DFT results

| formula | space group | case | functional | volume [Å³/atom] |
|---|---|---|---|---|
| CrNi3Tl2Se4 | P-4m2 | -0.5% uniaxial strain along [001] | DFT (PBE) | 21.6 |